CoMn2O4 [P4_1] by r2SCAN+U => minimum Mn–O interatomic distance 1.90 angstrom, minimum Co–O interatomic distance 2.05 angstrom
Sr3Bi5 [Fdd2] by r2SCAN+rVV10 => nearest-neighbour spacing d(Bi–Bi) 3.18 angstrom, minimum Sr–Bi interatomic distance 3.45 angstrom
PbMnInCl5 [C2/c] by r2SCAN+U+rVV10 => minimum Mn–Cl interatomic distance 2.37 angstrom, minimum Pb–Cl interatomic distance 2.80 angstrom, minimum In–Cl interatomic distance 2.90 angstrom
Sr2Au3AlSn4 [P-4m2] by r²SCAN => minimum Au–Sn interatomic distance 2.68 angstrom, minimum Al–Sn interatomic distance 2.79 angstrom, minimum Sr–Au interatomic distance 3.47 angstrom